First-principles data

## FeNi3(100) on a SrN2O6(100) substrate
r2SCAN+rVV10 results
minimum interfacial distance: 1.77 angstrom
interface dipole barrier: 0.0572 eV

## P-62m Pt2Ge(11-21) on I4/mmm KAgO(101)
r2SCAN+rVV10 results
minimum interfacial distance: 1.76 angstrom
interface dipole barrier: 2.84 eV

## SrHBr(001) on a WSe2(0001) substrate
r2SCAN+rVV10 results
W_sep: 0.232 J/m^2
minimum interfacial distance: 3.65 angstrom
interface dipole barrier: -0.124 eV

## Re(10-10) contact to BP(110), coincidence cell 2
r2SCAN+rVV10 with HSE06 band edges results
remark: this method failed a lab check: a barrier's change between two metals on one substrate
Schottky barrier to the conduction band: 1.33 eV
Schottky barrier to the valence band: 0.618 eV

## I4/mmm In(101) on P4/mbm V3B2(110), fit 2
r2SCAN+rVV10 results
W_sep: 3.01 J/m^2
minimum interfacial distance: 2.72 angstrom
contact potential difference: -0.969 eV

## hexagonal NbN(10-10) contact to CuPN2(101), coincidence cell 2
r2SCAN+rVV10 with HSE06 band edges results
remark: this method failed a lab check: a barrier's change between two metals on one substrate
Schottky barrier to the conduction band: 2.12 eV
Schottky barrier to the valence band: 1.17 eV

## P63/mmc Ti2AlC(0001) on I-42d CuGaTe2(103)
r2SCAN+rVV10 with HSE06 band edges results
remark: this method failed a lab check: a barrier's change between two metals on one substrate
Schottky barrier to the conduction band: 0.580 eV
Schottky barrier to the valence band: 0.620 eV

## CuAl(001) on an YSe(100) substrate
r2SCAN+rVV10 results
W_sep: 1.71 J/m^2
minimum interfacial distance: 2.52 angstrom
contact potential difference: 1.69 eV